Formula & Symmetry & Theory & Result \\
\hline
Nb5Sn & Cmmm & r2SCAN meta-GGA & ⟨q$_{Bader}$⟩(Nb) 0.18 e; ⟨q$_{Bader}$⟩(Sn) -0.89 e \\
C15H5BBr6F2N2 & C2/c & r2SCAN+rVV10 & ⟨q$_{Bader}$⟩(C) 0.12 e; ⟨q$_{Bader}$⟩(H) 0.06 e; ⟨q$_{Bader}$⟩(B) 2.44 e; ⟨q$_{Bader}$⟩(N) -1.49 e; ⟨q$_{Bader}$⟩(Br) 0.02 e; ⟨q$_{Bader}$⟩(F) -0.86 e \\
GaAg$_{3}$Pd$_{4}$ & I4/mmm & r2SCAN meta-GGA & ⟨q$_{Bader}$⟩(Pd) -0.23 e; ⟨q$_{Bader}$⟩(Ag) 0.09 e; ⟨q$_{Bader}$⟩(Ga) 0.64 e \\
YAgMgF6 & P42nm & r2SCAN meta-GGA & ⟨q$_{Bader}$⟩(Ag) 0.79 e; ⟨q$_{Bader}$⟩(Y) 2.40 e; ⟨q$_{Bader}$⟩(Mg) 1.80 e; ⟨q$_{Bader}$⟩(F) -0.83 e \\